Simulation summary

## In2GaF5 (I4mm), +2% uniaxial strain along [110]
HSE results
calculated band gap: 3.4 eV

## magnesium orthostannate (Mg2SnO4) (C2/m)
PET-OMat-S+D3(BJ) (machine-learned potential) results
volume: 13 Å³ per atom

## ordered BaS0.25Se0.75 (Cmmm), -2.4% biaxial strain in the (100) plane
r2SCAN+SOC results
energy relative to the unstrained cell: 10.38 meV/atom
mean in-plane stress, positive in tension: -1.998 GPa

## InGaAsSb (Pmm2), -1.5% uniaxial strain along [100]
HSE results
calculated band gap: 0.2 eV

## Cu2HgPbS4 (I-42m), at 1 GPa
HSE results
volume: 22 Å³ per atom

## La2Au (P-3m1)
HSE results
density of states within about 0.2 eV of the Fermi level: 0.904 states/eV per atom
shear modulus (Hill average): 9.19 GPa
Young's modulus (Hill average): 24.46 GPa
elastic constant C11: 34.90 GPa
elastic constant C12: 9.98 GPa
elastic constant C13: 19.03 GPa

## K2SF4Cl2 (I4/m)
GGA-PBEsol results
mean electronic relative permittivity: 2.696
long-wavelength refractive index (mean over directions): 1.642
birefringence (extraordinary less ordinary index): 0.348

## Bi12SnO20 (I23), -2.4% uniaxial strain along [111]
r²SCAN results
calculated smallest direct gap: 3.231 eV